Calculated properties

[rVV10] rhombohedral COS [R3m]: effective mass of electrons = 1.43 m0
[GGA-PBEsol] rosiaite (PbSb₂O₆), biaxial ε∥ = -3%, (0001) plane: effective mass of electrons = 0.37 m0
[r²SCAN] LiAgCuTaTe4 [P222]: effective mass of electrons = 1.04 m0
[DFT-LDA] triclinic C₁₀H₅Cl₂NO₂ [P1̄], at 1 GPa (remark: doubtful): effective mass of electrons = 6.37 m0
[HSE] hexagonal Na₃Ba₃Sb₂Bi [P6̄2m], at 3 GPa: effective mass of electrons = 0.25 m0
[r²SCAN] orthorhombic GaZn₂AgS₄ [Ama2]: effective mass of electrons = 0.18 m0
[GGA-PBEsol] hexagonal SrCsSb [P6₃/mmc]: effective mass of electrons = 0.34 m0
[r²SCAN] triclinic GaKBr₆ [P1], [001] axis strained uniaxially by -2% (remark: doubtful: the k-points may have missed a band edge, or a crossing of bands): effective mass of electrons = 2.30 m0
[HSE06+D3] orthorhombic CuC₂N₃ [Cmcm], ε = +2% along [001], all other strain components zero: effective mass of electrons = 0.44 m0
[r²SCAN] rhombohedral RePbF₆ [R3̄m]: effective mass of electrons = 1.74 m0
[GFN1-xTB (tight binding)] rhombohedral ordered Sn₀.₁₂₅Si₀.₈₇₅C [R3m], biaxial ε∥ = +2%, (0001) plane: effective mass of electrons = 0.74 m0
[GGA-PBEsol] monoclinic ZnAg₂SiSe₂Te₂ [C2], [100] axis strained uniaxially by -2% (remark: doubtful: the gap is so narrow that the bands may be inverted): effective mass of electrons = 0.06 m0
[GLLB-SC] monoclinic C₃H₉ClSi [P2₁/m], at 4 GPa: effective mass of electrons = 1.11 m0
[HSE06+D3(BJ)] triclinic C₆H₁₆Al₂Cl₄N₂ [P1̄]: effective mass of electrons = 1.03 m0
[HSE06+D3(BJ)] AsFCl2 [Cm] (remark: doubtful: it relaxed to a cell whose proportions differ from the given one's by over 8%): effective mass of electrons = 1.05 m0
[vdW-DF-cx] hexagonal LiICl₂ [P6₃/mmc]: effective mass of electrons = 0.52 m0
[mBEEF] zinc-blende MgSe [F-43m], +2.25% shear strain between [001] and [110]: effective mass of electrons = 0.24 m0
[r²SCAN+D3(BJ)] C2Cl4N3P [Cmcm], at 1 GPa (remark: doubtful): effective mass of electrons = 3.51 m0
[PBEsol+D3(BJ)] triclinic C₁₆H₁₀ZnN₄O₂ [P1̄], at 2 GPa (remark: doubtful): effective mass of electrons = 6.10 m0
[r²SCAN] H8As2ClF [F-43m] (remark: doubtful): effective mass of electrons = 0.40 m0
[DFT-LDA] Ga₂InTeSe₂, two-dimensional structure, uniaxially strained in-plane by +1%, normal to a shortest lattice vector: effective mass of electrons = 0.15 m0
[HSE06+D3(BJ)] triclinic C₁₀H₁₂As₂O₄ [P1̄]: effective mass of electrons = 1.69 m0
[SCAN+rVV10] trigonal ordered Mo₀.₂₅W₀.₇₅S₁.₇₅Te₀.₂₅ [P3m1]: effective mass of electrons = 0.39 m0
[SG4] orthorhombic ordered In₀.₂Ga₀.₈P₀.₄As₀.₆ [Imm2], [010] axis strained uniaxially by -1%: effective mass of electrons = 0.05 m0
[r²SCAN] orthorhombic AgNaSe [Cmme], at the lattice parameters of NaAgS: effective mass of electrons = 0.30 m0
[rev-vdW-DF2] MgCdGe2O4 [Pmm2]: effective mass of electrons = 0.42 m0
[GGA-PBEsol] rhombohedral Rb₂GeSe₂O₈ [R3̄m]: effective mass of electrons = 0.55 m0
[r²SCAN] rhombohedral SrPb₄Te₅ [R3̄m]: effective mass of electrons = 0.20 m0
[GGA-PBEsol] monoclinic SnMg₃Si₂O₈ [C2/m]: effective mass of electrons = 2.35 m0
[r²SCAN] rhombohedral ordered Ga₀.₃₇₅Al₀.₆₂₅P₀.₈₇₅As₀.₁₂₅ [R3m], under biaxial strain of +1.5% in the (0001) plane, other dimensions fixed: effective mass of electrons = 0.38 m0
[GLLB-SC] tetragonal CdTl₂SiS₄ [I4̄2m]: effective mass of electrons = 0.43 m0
[r²SCAN+D3(BJ)] PoSe2 [C2/m] (remark: doubtful): effective mass of electrons = 0.18 m0